Calculated properties

According to DFT-r2SCAN, intermetallic Hf$_2$MoNi (P4/mmm) (on the lattice of Hf2MoPd) has a density of states within about 0.2 eV of the Fermi level of 0.843 states/eV per atom and a mean Fermi velocity of 3.779 10⁵ m/s. According to HISS+SOC, ordered In$_{0.25}$Al$_{0.5}$Ga$_{0.25}$As$_{0.5}$Sb$_{0.5}$ (Pm) (+0.75% biaxial strain in the (010) plane) has a volume of 27 Å³ per atom. At the MACE-MPA-0 (machine-learned potential) level, intermetallic CaCu$_4$Sn (F-43m) shows a bulk modulus of 79 GPa. According to PBEsol0, Ca4Si2Se7S (Pm) (+1.6% biaxial strain in the (100) plane) has a calculated band gap of 4.0 eV. According to DFT-HSE06, intermetallic AgCuIn (I4mm) has a bulk modulus of 84 GPa. According to DFT-PBEsol, Co$_2$SbAsS$_2$ (P2$_1$) (+1% uniaxial strain along [001]) (remark: without LO-TO splitting) has a highest zone-center phonon of 383 cm⁻¹. At the DFT-r2SCAN level, ordered AlP$_{0.8}$Sb$_{0.2}$ (I-4) (-3% biaxial strain in the (001) plane) (remark: without LO-TO splitting) shows a highest zone-center phonon of 450 cm⁻¹. At the DFT-r2SCAN level, Li$_2$SiF$_6$ (lithium hexafluorosilicate) (P-31m) shows a density of 3.196 g/cm³, a mean distance to the nearest neighbour of 1.770 Å, a lattice constant a of 4.698 Å, a lattice constant c of 4.239 Å and a mean distance from the Si site to its 6 nearest neighbours of 1.699 Å. When Li2SiF6 (hexagonal, P321) is measured, the density is 2.8 g/cm³.